| formula | space group | system | functional | remark | result |
|---|---|---|---|---|---|
| hexagonal La2O3 | P-3m1 | Ge on La's site next to Ge on La's site, charge -2, on the O site with 4 La at 2.37 to 2.45 Å, atom: Ge with 3 O at 1.93 to 1.95 Å, part of the defect | r2SCAN | - | Bader charge of Ge (ground state) 1.24 e |
| Zn adatom on Fe(100) | - | - | RPBE | the same calculation in r2SCAN+rVV10 missed its lab check on barriers | hopping diffusion barrier in the easiest direction 0.265 eV; barrier for exchange with a surface atom 0.608 eV |
| outward B diffusion at Ru(10$\bar{1}$0) | - | areal density 1.4 B atoms/nm², from the strongest binding site no more than 2.15 Å below the surface to the strongest one on it | r2SCAN+rVV10 on rescaled rev-vdW-DF2 geometries | not checked against measurements; a host atom moved far off its site | overall barrier (without zero-point energy) 0.78 eV |
| O$_{2}$ interstitial in amorphous In-Zn oxide with a cation ratio of In:Zn = 1:1 | - | at a site beside a void where it rests at charge 0 as a triplet O2 molecule, with O bonded to Zn at 2.30 Å, In at 2.46 Å, and O bonded to Zn at 2.47 Å, Fermi level at the conduction band minimum, against O2 gas | HSE06 | a learned potential made the glass; not checked against measurements, and a related check on crystals missed; without dispersion; one site in one model; includes a lasting rearrangement of the glass | formation energy (charge -2) 0.53 eV |
| one Sr atom on a free-standing pristine HfS$_{2}$ monolayer with the octahedral 1T structure | - | - | r2SCAN+rVV10 | not checked against measurements; may not be converged; assumes that the spin changes freely | barrier to pass through the sheet from where it lands 6.22 eV |
| m-hafnium oxide | - | Mg$_{Hf}$–N$_{O}$, charge 0, spin 1/2, on the O site with 3 Hf at a mean 2.08 Å, about C1 symmetry, nucleus: Hf with 6 O at 2.04 to 2.27 Å and 1 N at 2.24 Å, 2.24 Å from the atom with the most spin | DD-PBE0 on HSE06 geometries | the isotropic part lacks core polarization | isotropic ¹⁷⁷Hf hyperfine coupling a -22.4 MHz; axial ¹⁷⁷Hf hyperfine coupling b (A∥ = a + 2b) -0.82 MHz |
| amorphous SnO2 | - | reaction Sn-O + CH3OH → Sn-OCH3 + H-O of one molecule with one Sn-O bond, at one 2.11 Å bond picked as typical, with the attacked Sn bonded to 6 O, and the leaving O to 3 Sn at angles of 104° and 104° to the bond, in the product | r2SCAN+rVV10 | a learned potential made the glass; other bonds change too; the molecule falls apart with no barrier | Bader charge of the attacked Sn 2.55 e; Bader charge of the leaving O -1.28 e; Bader charge of the molecule's O -1.22 e; Bader charge of the transferred H 0.62 e |
| molybdenum phosphide | No. 187 | migration of the Ti interstitial | RPBE on r2SCAN geometries | not checked against measurements | migration barrier (within the (001) plane) 0.64 eV; migration barrier (in all three dimensions) 0.67 eV; solution energy at the highest saddle (against bulk Ti) 6.10 eV |